{"compound": "HfZrO4", "space_group": "Pc", "system": "Ti on Hf's site next to interstitial H, polar orthorhombic phase, Hf and Zr in alternate (001) planes, charge -3, C1 symmetry", "method": "PBEsol at r²SCAN's lattice", "d(H–Zr) at the defect [Å]": 1.971}